| Compound | Space group | Case | Functional | Remark | Result |
|---|---|---|---|---|---|
| Ba3Al2Sn2(100) surface | Immm, no. 71 | 11.4 Å thick layer | DFT (PBEsol) | - | surface energy 0.81 J/m2 |
| TiNb3C2N2 | R3m, no. 160 | - | OFR2 | - | density of states within about 0.4 eV of the Fermi level 0.331 states/eV per atom |
| Ta4NbV3C8 | Pmm2, no. 25 | neutral tantalum vacancy (site 2 of 3), relative to the pure elements, supercell of 32 atoms | r2SCAN+SOC | doubtful: it includes the strain energy of another functional's geometry | defect formation energy 4.42 eV |
| ZrSn4S10 | - | Cl substituting for S (site 2 of 5) in a sheet, 1 in 20 | optB86b-vdW | doubtful | work function 5.63 eV |
| In3GaSe4 | Pm, no. 6 | ultrathin sheet, 1-layer | PBEsol+D3 | doubtful | ionization energy 5.99 eV |
| Ni8AgCu4Sn3 | Pmmm, no. 47 | substitutional gallium impurity at the nickel site (next to 2 Ag, 4 Cu, 4 Ni and 2 Sn), 1/16 substitution | r2SCAN meta-GGA | - | lattice constant a 3.817 Å; lattice constant b 7.089 Å; lattice constant c 7.644 Å; mean distance from the doped site to its 12 nearest neighbours 2.656 Å; change in volume per atom 1.317 % |
| AgCu7 | Cmmm, no. 65 | neutral antisite silver on the copper sublattice (site 3 of 3), 32-atom supercell, Cu-rich conditions | BLYP | doubtful: it includes the strain energy of another functional's geometry | defect formation energy 0.15 eV |
| MgAl2O4 | Cmcm | Na substituting for Mg, 1 in 6 | TASK | - | net spin moment of the cell 0.993 μB; largest spin moment on one atom 0.282 μB |
| tristrontium dibismuthide | R-3, no. 148 | substitutional antimony impurity at the bismuth site, 1/12 substitution | HSE06 hybrid DFT | - | calculated gap between filled and empty levels 0.058 eV |
| Co5Se8 | I-4m2, no. 119 | neutral antisite selenium on the cobalt sublattice (4-fold site), 26-atom supercell | HSE06 hybrid DFT | - | density of states within about 0.4 eV of the Fermi level 0.256 states/eV per atom |
| VIn3O6 | R3, no. 146 | - | HSE06 hybrid DFT | - | calculated band gap 1.82 eV |
| NaAlI4 | I-4 | (100) surface, 17.8 Å film | HSE06 hybrid DFT | - | electron affinity 2.38 eV |